Li2MgRuO4 (space group No. 10), neutral ruthenium-site vacancy, 32-atom cell, from the pure elements / MACE-MPA-0 (machine-learned potential) / defect formation enthalpy ΔHf: 2.93 eV
(010) ZrTi2Nb6 surface (space group No. 12), 9.2 Å film / AM05 / vacuum work function: 3.80 eV
Fe2B (space group No. 140), molybdenum substitutional on iron, 1 in 16 / DFT-PBEsol / energy of substitution: 0.57 eV
LaGaOSe2 (space group Pca21), neutral O vacancy, 40-atom cell, from the pure elements / DFT-HSE06 (remark: doubtful: it includes the strain energy of another functional's geometry) / defect formation enthalpy ΔHf: 5.60 eV
Ba4PoI4 (space group No. 12) / DFT-r2SCAN / average volume per atom: 47.6 Å^3/atom
(111) Ti3In surface (space group No. 221), 4.7 Å film / DFT-r2SCAN / surface formation energy: 1.74 J/m²
CoTeBr (space group No. 12), free-standing 2D crystal, 3 layers / DFT (LDA) / E_vac − E_VBM: 5.10 eV
Au2Ag7InSn2 (space group No. 156), neutral nitrogen interstitial, 48-atom cell / HSEsol / DOS within ~0.4 eV of EF: 0.249 states/eV per atom
La2YLuO6 (space group P21/c), Ti substituting for Lu, 1 in 4 / DFT-PBEsol / net spin magnetic moment per cell: 1 μB / maximum atom-resolved spin moment: 0.595 μB
(100) PbSn4Se5 surface (space group No. 12), 12.2 Å film / DFT-HSE06 (remark: doubtful: the cells may differ in a second way, such as a distortion that only some of them made, so their differences needn't come from the stated change) / computed Eg: 1.22 eV
SnSi2Ge3 (space group No. 9), neutral tin-site vacancy, 36-atom cell, from the pure elements / PET-OMAD-S (machine-learned potential) / defect formation enthalpy ΔHf: 2.34 eV
(110) Cr5Al surface (space group No. 123), 4.1 Å film / DFT-r2SCAN (remark: doubtful) / DOS within ~0.2 eV of EF: 0.506 states/eV per atom / spin polarization ratio near the Fermi energy: 8.36 % / maximum atom-resolved spin moment: 3.490 μB